Calculated properties

clean TiN(100) with adsorbed RuO4, molecular adsorption, coverage 0.86 nm⁻² by vdW-DF2 (remark: partly dissociated, with a bond stretched by over 18%) => d_min(O_ads-Ti_surf) 1.75 Å